[r2SCAN+U] iron zirconium fluoride FeZrF6 in P-1, #2: largest atomic moment = 3.48 μB, magnetisation = 0.00 T
[DFT-r2SCAN] Ba2MgIrO6 in Fm-3m: largest atomic moment = 1.10 μB, magnetisation = 0.00 T, lead of parallel spins over the best other order = -65.5 meV per magnetic atom
[DFT-r2SCAN] vanadium manganese silicide V2MnSi6 in C222, #21: largest atomic moment = 1.18 μB, magnetisation = 0.10 T, size of the spin polarisation at Fermi level = 83 %, lead of parallel spins over the best other order = 21 meV per magnetic atom
[DFT-r2SCAN] CeInGaH in P3m1: largest atomic moment = 0.98 μB, magnetisation = 0.15 T, size of the spin polarisation at Fermi level = 7 %, lead of parallel spins over the best other order = -1 meV per magnetic atom
[DFT-PBE] chromic chloride in R-3, #148: largest atomic moment = 2.66 μB, magnetisation = 0.33 T, lead of parallel spins over the best other order = 0.0 meV per magnetic atom [experiment: CrCl3 (hexagonal): ordered moment 2.7 μB (for Cr, neutron diffraction); CrCl3 (phase not stated): saturation magnetisation 0.387 T]
[r2SCAN+U] cubic perovskite NiAgF3: largest atomic moment = 1.73 μB, magnetisation = 0.00 T, lead of parallel spins over the best other order = -80 meV per magnetic atom
[r2SCAN+rVV10] CrBrCl in Cm, #8: largest atomic moment = 3.42 μB, magnetisation = 0.00 T, lead of parallel spins over the best other order = -20.9 meV per magnetic atom
[DFT-r2SCAN] manganese rhodium arsenide Mn2Rh3As in P-3m1, #164: largest atomic moment = 3.93 μB, magnetisation = 1.39 T, size of the spin polarisation at Fermi level = 99 %, lead of parallel spins over the best other order = 21 meV per magnetic atom